Simulation summary

Crystal & Space group & Case & Theory & Density of states within about 0.2 eV of the Fermi energy [states/eV per atom] & Spin polarization around the Fermi energy [%] & Largest local spin magnetic moment μ$_{spin}$ [Bohr magnetons] \\
\hline
tetragonal WCoCuAl & P4mm, no. 99 & (110) slab, 5.9 Å thin film & r2SCAN+rVV10 & 0.607 & -25.53 & 1.430 \\